Simulation summary

Within PBE+D3(BJ), a neutral S monovacancy in Al2SeS (P-6m2) (32-atom supercell) is found to have a mean outward NN displacement Δr around the defect of -0.178 angstrom and a maximum host-atom displacement of 0.179 angstrom.

A neutral S monovacancy in NbWS2Te2 (P-6m2) (24-atom supercell) was studied in PBE+D3(BJ), where its mean outward NN displacement Δr around the defect equals 0.153 angstrom and its maximum host-atom displacement equals 0.427 angstrom.

A neutral C monovacancy (site 8 of 10) in gallium vanadium carbide GaVC2 (Cm) (40-atom supercell) was studied in DFT-PBEsol, where its mean outward NN displacement Δr around the defect equals -0.004 angstrom and its maximum host-atom displacement equals 0.175 angstrom.

Within rev-vdW-DF2, a neutral V vacancy in MoVTe4 (P-6m2) (24-atom cell) is found to have a mean outward NN displacement Δr around the defect of 0.030 angstrom and a maximum host-atom displacement of 0.050 angstrom.

Within DFT-PBEsol, neutral In on the Zn site in defect chalcopyrite zinc indium selenide (biaxial ε∥ = -1% on (001), 35 atoms/cell) is found to have a mean outward NN displacement Δr around the defect of 0.162 angstrom and a maximum host-atom displacement of 0.163 angstrom.

Within DFT-PBEsol, a neutral N monovacancy (next to 4 Ti and 2 Zr) in zirconium titanium nitride ZrTiN (Cmmm) (24-atom supercell) is found to have a mean outward NN displacement Δr around the defect of 0.057 angstrom and a maximum host-atom displacement of 0.115 angstrom.

A neutral Bi-on-In antisite (14-fold site) in In2Bi (P-6m2) (27-atom cell) was studied in DFT-PBEsol, where its mean outward NN displacement Δr around the defect equals -0.002 angstrom and its maximum host-atom displacement equals 0.033 angstrom.

Within DFT-PBEsol, a neutral Ru monovacancy in ruthenium nickel germanide RuNiGe4 (R-3m) (24-atom supercell) is found to have a mean outward NN displacement Δr around the defect of -0.068 angstrom and a maximum host-atom displacement of 0.151 angstrom.

A neutral C monovacancy (site 1 of 3) in hafnium carbide Hf8C5 (R-3m) (26-atom supercell) was studied in DFT-PBEsol, where its mean outward NN displacement Δr around the defect equals 0.054 angstrom and its maximum host-atom displacement equals 0.067 angstrom.

Neutral Li on the Si site in lithium aluminum silicide LiAlSi (P4/nmm) (24-atom supercell) was studied in DFT (r2SCAN), where its mean outward NN displacement Δr around the defect equals 0.123 angstrom and its maximum host-atom displacement equals 0.411 angstrom.

Within DFT-PBEsol, a neutral Au monovacancy in Au-Mn compound AuMn (Pm-3m) (32-atom supercell) is found to have a mean outward NN displacement Δr around the defect of -0.078 angstrom and a maximum host-atom displacement of 0.078 angstrom.

Within DFT (r2SCAN), a neutral Se monovacancy in Mg2Cd2SeTe3 (Pmmm) (32-atom supercell) is found to have a mean outward NN displacement Δr around the defect of 0.272 angstrom and a maximum host-atom displacement of 0.327 angstrom.

Neutral Cu on the Mo site (next to 12 Al) in Mo-Cu-Al compound Mo2CuAl5 (P4/mmm) (32-atom supercell) was studied in DFT-PBEsol, where its mean outward NN displacement Δr around the defect equals 0.001 angstrom and its maximum host-atom displacement equals 0.096 angstrom.

Within DFT-PBE, a neutral Zr monovacancy (site 1 of 2) in hafnium zirconium oxide HfZr3O8 (Pmm2) (24-atom supercell) is found to have a mean outward NN displacement Δr around the defect of 0.171 angstrom and a maximum host-atom displacement of 0.289 angstrom.

A neutral Ga monovacancy (site 2 of 5) in Au-Ga-Al compound Au4Ga7Al (Amm2) (24-atom supercell) was studied in DFT-PBEsol, where its mean outward NN displacement Δr around the defect equals 0.005 angstrom and its maximum host-atom displacement equals 0.109 angstrom.

Neutral Se on the S site (next to 3 Sn) in HfSnS2Se2 (P3m1) (24-atom supercell) was studied in PBE+D3(BJ), where its mean outward NN displacement Δr around the defect equals 0.021 angstrom and its maximum host-atom displacement equals 0.029 angstrom.

A neutral Te monovacancy in rock salt tin telluride (Fm-3m) (32-atom supercell) was studied in DFT-PBEsol, where its mean outward NN displacement Δr around the defect equals -0.181 angstrom and its maximum host-atom displacement equals 0.607 angstrom.

Neutral Al on the In site (site 3 of 5) in indium aluminum phosphide In5AlP6 (P1) (24-atom supercell) was studied in DFT-PBEsol, where its mean outward NN displacement Δr around the defect equals -0.122 angstrom and its maximum host-atom displacement equals 0.142 angstrom.

Neutral W on the vanadium site in vanadium tungsten nitride VW2N3 (P-6m2) (24-atom supercell) was studied in DFT-PBEsol, where its mean outward NN displacement Δr around the defect equals 0.021 angstrom and its maximum host-atom displacement equals 0.033 angstrom.

Within DFT-PBEsol, a neutral Ti monovacancy in B1 titanium carbide (32-atom supercell) is found to have a mean outward NN displacement Δr around the defect of 0.050 angstrom and a maximum host-atom displacement of 0.050 angstrom.

A neutral In monovacancy in scandium indium nitride Sc2InN3 (P-3m1) (24-atom supercell) was studied in DFT-PBE, where its mean outward NN displacement Δr around the defect equals 0.107 angstrom and its maximum host-atom displacement equals 0.113 angstrom.

Within DFT-PBE, a neutral Ti monovacancy in Ti2CN (R-3m) (28-atom supercell) is found to have a mean outward NN displacement Δr around the defect of 0.079 angstrom and a maximum host-atom displacement of 0.100 angstrom.

Within DFT-PBEsol, a neutral N vacancy (next to 1 Al, 1 Ga and 2 Sc) in ScGaAl2N4 (Pm) (under +3% of biaxial strain in the (010) plane ({11-20} on the underlying hexagonal axes), 32-atom cell) is found to have a mean outward NN displacement Δr around the defect of -0.064 angstrom and a maximum host-atom displacement of 0.165 angstrom.

Neutral Li on the Au site in lithium gold iodide LiAuI4 (P21/c) (24-atom supercell) was studied in PBE+D3(BJ), where its mean outward NN displacement Δr around the defect equals 0.009 angstrom and its maximum host-atom displacement equals 1.028 angstrom.

Within DFT-PBE, a neutral Fe monovacancy (6-fold site) in molybdenum iron nitride Mo3Fe3N (Fd-3m) (28-atom supercell) (remark: not the ground state) is found to have a mean outward NN displacement Δr around the defect of -0.129 angstrom and a maximum host-atom displacement of 0.160 angstrom.

Within DFT (LDA), a neutral Ge monovacancy in Ge3Si3N8 (R3) (28-atom supercell) is found to have a mean outward NN displacement Δr around the defect of -0.016 angstrom and a maximum host-atom displacement of 0.140 angstrom.

A neutral Al monovacancy (next to 12 Al) in Cu-Al compound CuAl3 (P-3m1) (36-atom supercell) was studied in DFT-PBEsol, where its mean outward NN displacement Δr around the defect equals -0.037 angstrom and its maximum host-atom displacement equals 0.044 angstrom.

A neutral Mo monovacancy (site 1 of 2) in tungsten molybdenum nitride WMo3N4 (P-3m1) (32-atom supercell) was studied in DFT-PBE, where its mean outward NN displacement Δr around the defect equals 0.031 angstrom and its maximum host-atom displacement equals 0.182 angstrom.

Within DFT (r2SCAN), neutral Sc on the In site (site 1 of 2) in yttrium scandium indium nitride YSc2In2N5 (R3m) (30-atom supercell) is found to have a mean outward NN displacement Δr around the defect of -0.037 angstrom and a maximum host-atom displacement of 0.058 angstrom.

A neutral In vacancy in InAlPAs (P3m1) (36-atom cell) was studied in DFT-PBE, where its mean outward NN displacement Δr around the defect equals -0.374 angstrom and its maximum host-atom displacement equals 0.505 angstrom.

Neutral Ti on the Ir site in titanium iridium oxide TiIrO4 (Cmmm) (24-atom supercell) was studied in DFT-PBEsol, where its mean outward NN displacement Δr around the defect equals -0.016 angstrom and its maximum host-atom displacement equals 0.057 angstrom.

A neutral Mo vacancy in WMoN (I-4m2) (30-atom cell) was studied in DFT (r2SCAN), where its mean outward NN displacement Δr around the defect equals -0.040 angstrom and its maximum host-atom displacement equals 0.191 angstrom.